Relaxed structures from a DFT study of N on O's site near the interface of amorphous HfO2 on amorphous InGaZn4O7

They can include metastable forms and reference structures, such as a clean host or a free molecule. Learned potentials proposed many of the starting structures, and made any amorphous part.

A periodic cell (Ga11Hf40In11NO156Zn44, charge +1), relaxed in r2SCAN:
263
Lattice="11 0 0 0 11 0 0 0 26.5684" pbc="T T T"
O 4.437 8.541 0.065
O 2.952 6.386 0.618
O 10.951 7.103 0.574
In 1.568 2.52 0.868
O 6.782 8.948 0.909
O 9.731 9.493 0.901
Zn 7.348 7.087 1.1
Zn 0.159 10.778 1.163
O 6.175 5.528 1.324
O 1.904 9.938 1.337
Zn 5.853 1.753 1.434
O 1.195 4.464 1.419
Zn 2.885 8.319 1.386
O 5.158 10.926 1.479
In 7.981 10.499 1.595
O 10.886 1.579 2.047
Zn 4.431 5.999 1.981
Zn 3.327 0.013 2.148
Zn 10.159 7.901 2.207
O 7.808 1.434 2.301
O 2.66 1.83 2.487
Zn 5.545 9.111 2.517
O 5.42 3.21 2.598
O 8.909 4.117 2.672
Zn 6.938 4.341 2.708
Ga 9.306 2.35 2.788
O 8.412 7.24 2.777
O 4.212 7.791 2.839
Zn 1.452 5.165 3.166
O 3.436 5.409 3.589
O 0.116 6.51 3.643
O 7.036 9.947 3.579
Zn 0.988 1.843 3.733
In 3.75 3.213 3.758
O 10.264 9.18 3.909
O 3.993 10.568 3.994
In 9.038 5.709 4.126
Zn 5.785 0.235 4.391
O 1.716 3.536 4.408
O 9.957 1.875 4.53
Zn 8.211 8.716 4.495
O 7.092 4.871 4.627
Ga 3.594 7.029 4.611
O 2.19 8.363 4.555
Zn 10.148 10.941 4.742
Ga 0.407 7.955 4.767
O 5.028 2.058 5.046
O 1.279 0.3 5.091
Ga 2.747 10.031 5.172
Zn 6.379 3.353 5.492
O 8.276 7.197 5.67
O 5.059 7.391 5.668
Zn 1.055 4.703 5.894
O 10.056 4.968 5.859
Zn 9.57 3.076 6.117
Zn 6.522 6.143 6.092
O 8.887 10.368 6.102
O 2.404 6.105 6.231
O 6.012 10.845 6.379
Ga 1.186 1.36 6.644
O 0.101 7.937 6.573
O 7.776 2.417 6.734
Zn 5.368 8.977 6.731
Zn 4.682 1.3 6.784
Ga 7.696 0.499 6.937
O 0.484 3.017 6.913
O 5.348 4.511 6.875
O 3.302 9.49 6.883
In 9.467 6.583 7.329
O 2.854 1.129 7.396
Zn 10.22 9.571 7.383
Zn 3.707 5.306 7.484
Zn 1.995 7.681 7.545
O 0.069 0.336 7.695
O 7.63 5.529 7.966
O 6.35 8.346 8.332
In 6.577 3.665 8.426
O 5.228 2.028 8.512
Ga 2.671 10.473 8.469
Zn 0.649 3.902 8.713
O 10.698 5.589 8.728
O 7.699 0.279 8.75
O 3.483 6.917 8.83
O 9.406 8.397 8.752
O 1.438 9.123 8.816
O 2.612 4.167 8.885
Zn 3.318 2.376 9.218
Ga 0.235 0.947 9.439
Zn 4.638 8.372 9.434
Zn 5.747 0.554 9.632
In 6.744 6.473 9.598
O 4.196 10.264 9.597
O 2.042 0.799 9.827
O 10.675 2.622 9.806
In 7.713 9.356 9.796
O 5.344 4.916 10.031
In 10.952 8.963 10.323
Zn 8.266 1.374 10.427
O 7.363 3.139 10.411
O 10.102 10.9 10.383
In 3.287 5.538 10.451
Ga 10.289 5.937 10.462
O 6.062 8.02 10.838
O 8.435 6.142 10.875
O 6.908 0.001 11.101
O 4.074 2.119 11.053
O 0.549 7.128 11.076
Zn 5.571 3.386 11.38
In 3.321 0.01 11.537
O 8.943 8.882 11.499
Zn 8.42 4.288 11.633
O 10.419 4.574 11.72
Zn 10.767 2.648 11.768
O 1.579 9.818 11.925
O 2.291 4.63 12.088
O 3.712 6.925 12.079
Zn 2.07 7.981 12.183
Zn 9.401 10.651 12.24
O 9.076 1.627 12.293
Zn 2.738 2.701 12.393
Zn 8.308 7.4 12.548
Ga 5.174 7.971 12.539
O 4.702 9.752 12.582
Zn 6.356 10.812 12.944
O 1.023 1.845 12.958
Zn 0.561 5.474 13.066
O 5.141 4.041 13.187
O 6.54 7.06 13.412
O 3.725 0.947 13.48
O 8.178 4.135 13.559
Zn 3.472 5.139 13.647
Zn 1.035 10.889 13.69
O 6.528 1.64 13.792
O 1.387 7.141 13.784
Ga 8.258 2.303 13.86
O 9.539 6.682 13.898
O 10.197 9.995 13.868
Zn 6.485 5.12 13.973
Zn 10.737 8.148 14.323
O 7.144 9.618 14.282
O 2.952 3.226 14.386
O 10.919 4.295 14.625
Zn 4.068 10.274 14.61
Hf 4.795 2.254 14.694
O 4.497 8.235 14.755
O 2.169 9.748 14.897
Hf 1.129 2.725 14.98
O 9.286 1.546 15.184
Hf 9.271 5.267 15.353
Hf 2.557 7.733 15.436
Hf 8.726 10.372 15.354
O 3.091 5.777 15.475
Hf 6.495 7.875 15.512
O 0.965 0.886 15.583
O 7.261 5.928 15.61
O 4.755 0.716 16.052
O 5.09 3.782 16.087
O 8.45 8.386 16.112
O 8.145 3.774 16.222
O 0.62 7.966 16.162
O 7.517 0.475 16.562
O 10.233 10.043 16.6
O 1.823 3.343 16.79
Hf 1.291 10.319 16.859
O 5.387 6.585 17.02
O 5.869 9.13 17.01
O 9.799 6.061 17.144
Hf 8.71 2.09 17.236
Hf 3.39 4.641 17.166
O 2.87 8.793 17.224
Hf 6.585 4.735 17.38
Hf 10.056 8.091 17.438
Hf 5.843 0.092 17.679
O 10.226 3.518 17.936
O 1.925 0.742 18.074
Hf 4.476 7.953 18.169
O 10.152 1.064 18.301
O 7.254 2.92 18.378
O 2.986 6.254 18.367
Hf 0.898 2.352 18.512
O 4.914 4.31 18.555
O 0.28 9.441 18.639
O 7.688 5.878 18.792
O 8.712 8.707 18.918
O 7.529 0.366 19.039
O 4.766 9.875 19.005
O 2.411 3.785 19.133
O 5.048 1.482 19.224
Hf 9.632 5.087 19.155
O 0.341 6.903 19.371
Hf 9.388 10.649 19.579
O 5.577 7.367 19.819
Hf 4.178 3.191 20.088
Hf 1.845 5.647 20.078
Hf 7.646 7.554 20.152
Hf 1.09 8.757 20.325
Hf 7.265 2.026 20.375
O 8.719 3.664 20.381
O 0.137 4.457 20.399
O 0.69 1.919 20.514
O 2.434 10.28 20.597
Hf 4.379 10.966 20.592
O 2.73 7.521 20.793
O 9.082 1.211 20.874
O 9.095 6.45 20.901
O 10.936 10.367 21.036
O 5.882 3.428 21.11
O 3.335 1.653 21.293
O 3.387 4.819 21.335
O 8.411 9.58 21.329
O 6.206 0.492 21.423
Hf 10.151 2.842 21.537
Hf 4.725 7.351 21.687
Hf 1.583 0.662 21.875
O 4.782 9.398 21.879
O 6.794 7.903 22.074
O 0.075 8.15 22.088
O 1.225 5.908 22.346
Hf 6.704 9.942 22.593
O 7.681 2.446 22.7
O 5.809 5.854 22.665
Hf 10.053 6.406 22.675
Hf 9.934 9.963 22.826
O 1.005 3.247 22.896
O 10.755 1.018 22.998
Hf 6.359 3.963 23.026
O 9.63 4.422 22.967
O 1.772 9.755 23.109
Hf 2.548 4.441 23.16
O 3.694 7.375 23.427
Hf 1.695 7.715 23.429
N 8.408 5.152 23.495
O 4.383 3.434 23.598
O 8.984 8.019 23.638
O 8.261 10.764 23.658
O 2.242 1.073 23.87
Hf 7.124 7.014 24.073
O 5.671 0.628 24.282
O 6.233 8.83 24.457
Hf 7.653 1.448 24.615
Hf 0.405 2.275 24.63
O 0.07 6.819 24.566
O 2.435 5.675 24.753
O 10.748 9.701 24.758
Hf 4.012 1.845 24.88
O 9.442 2.138 25.129
O 6.969 3.42 25.051
Hf 1.844 10.363 25.095
Zn 8.969 4.13 25.167
O 5.654 6.04 25.253
O 2.152 8.354 25.316
O 2.268 3.019 25.483
Hf 3.945 7.049 25.471
O 10.892 4.155 25.592
Hf 9.892 8.119 25.697
O 3.663 10.97 25.754
O 8.208 7.035 25.887
Hf 5.581 10.13 26.041
O 0.823 0.869 26.148
O 7.25 0.377 26.332
Hf 1.058 5.635 26.332
Zn 5.796 4.332 26.352
O 4.843 2.615 26.498

A periodic cell (Ga11Hf40In11NO156Zn44, charge +2, net moment 1 μB), relaxed in r2SCAN:
263
Lattice="11 0 0 0 11 0 0 0 26.5684" pbc="T T T"
O 4.412 8.586 0.112
O 10.935 7.084 0.535
O 2.957 6.438 0.66
In 1.472 2.511 0.887
O 6.79 8.948 0.909
O 9.726 9.471 0.863
Zn 7.367 7.093 1.1
Zn 0.146 10.768 1.098
O 6.186 5.556 1.323
O 1.906 9.971 1.332
Zn 5.921 1.783 1.448
Zn 2.887 8.354 1.443
O 1.257 4.474 1.485
O 5.185 10.964 1.51
In 8.005 10.492 1.592
O 10.856 1.556 2.042
Zn 4.434 5.998 1.989
Zn 3.335 0.048 2.14
Zn 10.169 7.896 2.175
O 7.803 1.427 2.309
O 2.631 1.841 2.492
O 5.372 3.255 2.545
Zn 5.555 9.119 2.518
O 8.889 4.117 2.682
Zn 6.915 4.357 2.711
Ga 9.293 2.355 2.791
O 8.425 7.248 2.779
O 4.234 7.797 2.866
Zn 1.469 5.179 3.229
O 3.45 5.419 3.62
O 0.11 6.515 3.645
O 7.048 9.948 3.577
Zn 0.983 1.844 3.734
In 3.738 3.212 3.75
O 10.261 9.183 3.899
O 3.994 10.573 3.989
In 9.039 5.707 4.127
Zn 5.79 0.229 4.385
O 1.72 3.527 4.446
O 9.957 1.882 4.528
Zn 8.215 8.69 4.457
O 7.081 4.886 4.627
Ga 3.614 7.047 4.612
O 2.188 8.36 4.558
Zn 10.141 10.943 4.721
Ga 0.4 7.963 4.764
O 5.045 2.063 5.026
O 1.276 0.301 5.087
Ga 2.744 10.036 5.157
Zn 6.376 3.368 5.492
O 8.269 7.2 5.675
O 5.049 7.395 5.714
Zn 1.046 4.699 5.92
O 10.047 4.97 5.87
Zn 9.563 3.077 6.115
Zn 6.521 6.152 6.1
O 8.888 10.397 6.1
O 2.383 6.105 6.262
O 6.008 10.854 6.391
Ga 1.188 1.365 6.631
O 0.09 7.944 6.572
O 7.769 2.435 6.743
Zn 4.685 1.325 6.77
Zn 5.369 8.991 6.752
Ga 7.693 0.517 6.931
O 0.464 3.007 6.932
O 5.348 4.511 6.886
O 3.297 9.503 6.874
In 9.457 6.581 7.332
O 2.86 1.151 7.391
Zn 10.194 9.572 7.353
Zn 3.708 5.312 7.476
Zn 1.988 7.678 7.538
O 0.115 0.299 7.694
O 7.611 5.558 8.004
In 6.585 3.681 8.43
O 6.344 8.361 8.381
Ga 2.659 10.478 8.437
O 5.226 2.042 8.519
O 7.708 0.289 8.747
Zn 0.635 3.901 8.721
O 10.683 5.588 8.74
O 9.404 8.405 8.748
O 3.497 6.921 8.839
O 1.479 9.097 8.844
O 2.6 4.168 8.903
Zn 3.321 2.38 9.196
Ga 0.222 0.941 9.423
Zn 4.62 8.385 9.461
Zn 5.764 0.545 9.592
In 6.715 6.496 9.646
O 4.191 10.282 9.583
O 2.031 0.806 9.813
O 10.646 2.608 9.801
In 7.721 9.366 9.798
O 5.336 4.918 10.063
In 10.947 8.944 10.289
Zn 8.271 1.375 10.425
O 7.356 3.133 10.423
In 3.284 5.556 10.44
O 10.111 10.884 10.384
Ga 10.273 5.929 10.472
O 8.42 6.14 10.899
O 6.001 8.053 10.905
O 6.904 0.002 11.085
O 4.049 2.105 11.075
O 0.53 7.123 11.09
Zn 5.567 3.37 11.375
In 3.285 0.004 11.466
O 8.936 8.877 11.502
Zn 8.409 4.282 11.64
O 10.412 4.557 11.723
Zn 10.743 2.628 11.757
O 1.589 9.804 11.928
O 2.283 4.647 12.084
O 3.708 6.919 12.129
Zn 2.04 7.957 12.194
Zn 9.435 10.63 12.243
O 9.079 1.596 12.303
Zn 2.678 2.742 12.301
Zn 8.313 7.403 12.561
Ga 5.145 8.002 12.636
O 4.69 9.858 12.644
O 1.028 1.817 12.923
Zn 6.443 10.793 12.932
Zn 0.527 5.465 13.084
O 5.152 4.034 13.191
O 6.557 7.054 13.433
O 3.649 0.895 13.512
O 8.187 4.109 13.57
Zn 3.517 5.179 13.565
Zn 1.059 10.82 13.68
O 6.544 1.629 13.777
O 1.384 7.115 13.803
Ga 8.288 2.28 13.877
O 9.56 6.65 13.89
O 10.211 9.963 13.88
Zn 6.508 5.119 13.962
O 2.988 3.054 14.307
O 7.17 9.602 14.287
Zn 10.738 8.118 14.355
O 10.937 4.242 14.631
Hf 4.867 2.283 14.721
O 4.522 8.199 14.694
Zn 4.106 10.22 14.691
O 2.203 9.685 14.886
Hf 1.121 2.642 14.951
O 9.34 1.539 15.194
Hf 9.292 5.237 15.351
O 3.112 5.702 15.403
Hf 2.572 7.674 15.446
Hf 8.756 10.341 15.372
Hf 6.534 7.843 15.535
O 0.98 0.812 15.558
O 7.279 5.892 15.622
O 4.777 0.671 15.994
O 5.112 3.751 16.065
O 8.473 8.351 16.116
O 8.194 3.75 16.247
O 0.655 7.938 16.183
O 7.527 0.49 16.525
O 10.251 9.993 16.625
O 1.866 3.274 16.741
Hf 1.316 10.257 16.857
O 5.39 6.586 17.008
O 5.87 9.12 16.993
Hf 3.387 4.62 17.131
O 9.823 6.024 17.126
O 2.919 8.781 17.191
Hf 8.722 2.064 17.26
Hf 6.625 4.745 17.406
Hf 10.089 8.034 17.476
Hf 5.859 0.083 17.669
O 1.965 0.685 18.053
O 10.272 3.521 18.075
Hf 4.487 7.941 18.192
O 10.185 1.035 18.285
O 2.958 6.244 18.27
O 7.267 2.917 18.378
Hf 0.931 2.292 18.49
O 4.898 4.301 18.506
O 0.327 9.398 18.654
O 7.711 5.848 18.764
O 8.744 8.69 18.921
O 7.544 0.36 18.986
O 4.77 9.879 18.982
O 2.343 3.812 19.142
O 5.063 1.492 19.176
Hf 9.598 5.11 19.19
O 0.277 6.841 19.323
Hf 9.389 10.623 19.578
O 5.64 7.412 19.833
Hf 1.873 5.684 20.045
Hf 4.189 3.218 20.069
Hf 7.662 7.687 20.285
Hf 7.25 2.018 20.354
O 8.696 3.653 20.42
Hf 1.095 8.787 20.365
O 0.687 1.99 20.5
O 2.788 7.569 20.582
O 2.408 10.321 20.573
Hf 4.359 10.983 20.554
O 0.004 4.677 20.726
O 9.038 1.16 20.858
O 8.992 6.418 20.966
O 5.894 3.438 21.078
O 10.909 10.357 21.068
O 3.348 1.679 21.229
O 3.526 4.936 21.206
O 8.364 9.545 21.285
O 6.178 0.519 21.394
Hf 10.107 2.766 21.555
Hf 4.695 7.403 21.674
Hf 1.601 0.708 21.883
O 4.713 9.459 21.895
O 0.007 8.036 22.062
O 6.716 8.009 22.146
O 1.432 5.976 22.301
Hf 10.3 5.988 22.442
O 5.775 5.899 22.627
O 7.733 2.479 22.687
Hf 6.603 10.06 22.692
Hf 9.882 9.885 22.845
O 10.822 1.147 22.947
O 1.534 3.247 22.942
Hf 6.454 4.027 22.969
Hf 2.85 4.617 23.134
O 1.734 9.747 23.06
O 10.161 4.047 23.187
N 8.276 5.363 23.335
O 3.599 7.308 23.382
Hf 1.584 7.749 23.48
O 4.541 3.464 23.625
O 8.281 10.877 23.582
O 8.852 8.24 23.754
O 2.311 1.025 23.853
Hf 7.072 7.128 24.099
O 5.727 0.573 24.222
O 10.983 6.729 24.456
O 6.099 8.879 24.5
Hf 0.532 2.368 24.557
Hf 7.72 1.491 24.656
O 10.798 9.658 24.722
O 2.455 5.649 24.841
Hf 4.062 1.873 24.889
O 7.226 3.628 25
Zn 9.157 4.068 24.987
O 9.533 2.067 25.109
Hf 1.865 10.403 25.09
O 5.61 6.098 25.241
O 2.138 8.373 25.327
Hf 3.91 7.112 25.486
O 2.412 2.907 25.623
Hf 9.862 8.083 25.625
O -0.001 4.078 25.72
O 3.689 0.022 25.779
O 8.191 6.955 25.866
O 0.807 0.87 26.085
Hf 5.577 10.166 26.086
O 7.299 0.362 26.316
O 5.197 2.587 26.346
Zn 5.938 4.412 26.304
Hf 1.099 5.627 26.409

A periodic cell (Ga11Hf40In11NO156Zn44, charge +3), relaxed in r2SCAN:
263
Lattice="11 0 0 0 11 0 0 0 26.5684" pbc="T T T"
O 4.427 8.571 0.07
O 10.951 7.124 0.584
O 2.947 6.393 0.66
In 1.508 2.524 0.913
O 6.8 8.95 0.892
O 9.729 9.495 0.886
Zn 7.393 7.1 1.097
O 1.935 9.95 1.224
Zn 0.159 10.763 1.198
O 6.203 5.575 1.331
Zn 5.927 1.766 1.412
O 1.173 4.48 1.445
Zn 2.918 8.341 1.466
O 5.183 10.95 1.488
In 7.994 10.493 1.624
Zn 4.46 5.986 2.022
Zn 3.343 0.024 2.138
O 10.869 1.566 2.057
Zn 10.167 7.911 2.233
O 7.802 1.434 2.322
O 2.652 1.823 2.482
O 5.342 3.265 2.454
Zn 5.578 9.089 2.545
O 8.894 4.112 2.601
Zn 6.909 4.327 2.707
Ga 9.296 2.353 2.821
O 8.428 7.234 2.756
O 4.234 7.786 2.849
Zn 1.463 5.172 3.2
O 3.447 5.404 3.6
O 0.12 6.515 3.635
O 7.056 9.937 3.577
In 3.76 3.208 3.748
Zn 0.99 1.844 3.755
O 10.287 9.191 3.9
O 3.994 10.564 3.974
In 9.037 5.708 4.106
Zn 5.792 0.231 4.373
O 1.731 3.532 4.406
O 9.964 1.88 4.539
O 2.199 8.361 4.527
O 7.099 4.852 4.601
Zn 8.235 8.769 4.586
Ga 3.585 7.007 4.655
Ga 0.418 7.954 4.766
Zn 10.18 10.943 4.766
O 5.064 2.065 4.997
O 1.286 0.297 5.088
Ga 2.757 10.024 5.165
Zn 6.412 3.346 5.515
O 8.285 7.184 5.658
O 5.076 7.385 5.663
O 10.064 4.964 5.835
Zn 1.064 4.7 5.899
Zn 9.583 3.079 6.141
Zn 6.534 6.134 6.087
O 8.888 10.335 6.085
O 2.423 6.107 6.214
O 6.021 10.845 6.356
Ga 1.199 1.362 6.645
O 0.113 7.928 6.567
O 7.794 2.404 6.729
Zn 5.379 8.976 6.722
Zn 4.697 1.312 6.753
Ga 7.706 0.486 6.927
O 0.5 3.021 6.911
O 5.36 4.501 6.863
O 3.312 9.477 6.87
In 9.477 6.573 7.321
O 2.873 1.119 7.372
Zn 10.25 9.563 7.394
Zn 3.72 5.296 7.482
Zn 1.998 7.675 7.552
O 0.053 0.35 7.675
O 7.641 5.516 7.95
O 6.366 8.339 8.316
In 6.581 3.66 8.431
O 5.238 2.02 8.491
Ga 2.685 10.468 8.455
O 7.71 0.269 8.737
Zn 0.663 3.897 8.718
O 10.712 5.584 8.72
O 9.417 8.385 8.745
O 3.483 6.912 8.822
O 1.428 9.134 8.794
O 2.627 4.16 8.871
Zn 3.331 2.368 9.204
Ga 0.24 0.939 9.427
Zn 4.651 8.364 9.405
Zn 5.759 0.543 9.609
In 6.76 6.464 9.582
O 4.205 10.254 9.583
O 2.05 0.793 9.805
O 10.686 2.614 9.802
In 7.728 9.35 9.783
O 5.353 4.91 10.02
In 10.96 8.954 10.32
Zn 8.274 1.367 10.417
O 7.372 3.131 10.411
In 3.293 5.528 10.439
O 10.11 10.891 10.374
Ga 10.298 5.929 10.454
O 6.068 8.009 10.817
O 8.443 6.134 10.869
O 4.082 2.108 11.04
O 0.56 7.119 11.072
O 6.914 10.991 11.085
Zn 5.579 3.374 11.368
In 3.333 0.001 11.517
O 8.95 8.876 11.495
Zn 8.429 4.281 11.629
O 10.425 4.567 11.718
Zn 10.775 2.641 11.757
O 1.591 9.809 11.92
O 2.294 4.618 12.075
O 3.716 6.899 12.092
Zn 2.078 7.969 12.176
Zn 9.405 10.644 12.228
O 9.088 1.619 12.288
Zn 2.751 2.695 12.377
Zn 8.31 7.39 12.532
Ga 5.183 7.959 12.499
O 4.7 9.734 12.581
Zn 6.36 10.799 12.923
O 1.032 1.834 12.957
Zn 0.58 5.463 13.049
O 5.153 4.028 13.18
O 6.533 7.058 13.404
O 3.729 0.942 13.468
O 8.194 4.13 13.566
Zn 3.49 5.147 13.617
Zn 1.042 10.88 13.665
O 6.538 1.626 13.781
Ga 8.264 2.296 13.846
O 1.38 7.139 13.784
O 9.527 6.686 13.902
O 10.198 10.001 13.873
Zn 6.496 5.114 13.956
Zn 10.731 8.148 14.299
O 7.135 9.614 14.281
O 2.966 3.23 14.379
O 10.938 4.295 14.63
Zn 4.069 10.265 14.591
Hf 4.805 2.248 14.669
O 4.482 8.232 14.78
Hf 1.138 2.714 14.947
O 2.164 9.756 14.898
O 9.282 1.548 15.187
Hf 9.281 5.262 15.338
Hf 8.716 10.384 15.336
Hf 2.55 7.73 15.424
O 3.103 5.778 15.462
Hf 6.488 7.869 15.485
O 0.944 0.897 15.61
O 7.265 5.92 15.602
O 4.753 0.709 16.037
O 5.115 3.775 16.084
O 8.431 8.392 16.113
O 8.17 3.776 16.247
O 0.602 8.011 16.162
O 7.508 0.493 16.555
O 10.187 10.067 16.627
O 1.848 3.318 16.777
Hf 1.266 10.293 16.828
O 5.406 6.571 17.031
O 5.863 9.126 16.991
Hf 3.405 4.63 17.123
O 9.805 6.059 17.146
Hf 8.725 2.08 17.237
O 2.86 8.767 17.231
Hf 6.596 4.737 17.364
Hf 10.011 8.095 17.412
Hf 5.837 0.085 17.638
O 10.254 3.521 17.985
O 1.959 0.677 18.07
Hf 4.481 7.954 18.146
O 10.181 1.07 18.321
Hf 0.951 2.301 18.449
O 7.297 2.946 18.408
O 2.977 6.232 18.354
O 4.916 4.307 18.54
O 0.254 9.416 18.64
O 7.72 5.874 18.829
O 7.569 0.396 19.025
O 8.705 8.689 18.96
O 4.8 9.854 19.003
O 2.408 3.763 19.129
O 5.029 1.482 19.18
Hf 9.666 5.074 19.163
O 0.317 6.866 19.432
Hf 9.4 10.64 19.578
O 5.569 7.351 19.829
Hf 4.174 3.178 20.04
Hf 1.885 5.648 20.049
Hf 7.623 7.52 20.149
Hf 1.099 8.753 20.298
Hf 7.314 2.043 20.351
O 0.779 1.891 20.491
O 8.768 3.66 20.454
O 0.163 4.465 20.463
O 2.462 10.249 20.586
Hf 4.397 10.974 20.554
O 2.749 7.52 20.782
O 9.113 1.215 20.899
O 5.897 3.461 21.049
O 9.042 6.425 21.01
O 10.973 10.367 21.041
O 3.362 1.636 21.307
O 3.384 4.806 21.336
O 6.218 0.513 21.372
O 8.439 9.651 21.379
Hf 10.292 2.789 21.477
Hf 4.73 7.423 21.689
Hf 1.645 0.606 21.885
O 4.769 9.444 21.907
O 6.782 7.987 22.076
O 0.097 8.188 22.106
O 1.232 5.955 22.376
Hf 6.695 10.029 22.606
O 5.911 5.898 22.668
Hf 10.131 6.503 22.686
O 7.538 2.407 22.783
Hf 9.931 10.012 22.821
Hf 6.26 3.946 22.943
O 10.794 1.033 22.979
O 0.952 3.316 22.953
O 9.481 4.431 22.965
N 8.371 5.018 23.145
O 1.865 9.764 23.149
Hf 2.527 4.486 23.151
O 3.708 7.332 23.442
Hf 1.732 7.759 23.453
O 4.367 3.446 23.587
O 8.989 8.001 23.638
O 8.278 10.81 23.713
O 2.236 1.079 23.887
Hf 7.058 7.115 24.096
O 5.696 0.584 24.24
O 6.238 8.879 24.476
Hf 7.64 1.465 24.64
Hf 0.456 2.219 24.642
O 0.07 6.801 24.585
O 10.784 9.669 24.733
O 2.443 5.64 24.795
Hf 4.033 1.851 24.878
O 7.317 3.822 25.03
O 9.483 2.058 25.151
Hf 1.88 10.355 25.179
O 5.642 6.107 25.258
O 2.146 8.329 25.345
Hf 3.921 7.055 25.521
O 2.348 2.948 25.575
O 10.951 4.116 25.64
Zn 9.095 3.95 25.67
Hf 9.894 8.127 25.708
O 3.691 0.025 25.784
O 8.23 6.963 25.838
Hf 5.595 10.152 26.081
O 0.818 0.843 26.166
O 5.249 2.616 26.257
Zn 5.928 4.438 26.341
O 7.26 0.403 26.358
Hf 1.092 5.673 26.393
